crystal, space group, system, functional, result
gamma-TiCu, "P4/nmm, No. 129", -1.2% biaxial strain in the (110) plane, EAM (force field), "E_strained − E_unstrained 2.949 meV atom⁻¹; average in-plane normal stress (+ tensile, − compressive) -2.792 GPa"
orthorhombic iron diarsenide, "Pnnm, No. 58", -1.5% uniaxial strain along [100], GGA-PBEsol, E_strained − E_unstrained 2.966 meV atom⁻¹; σ_uniaxial (tensile > 0) -4.260 GPa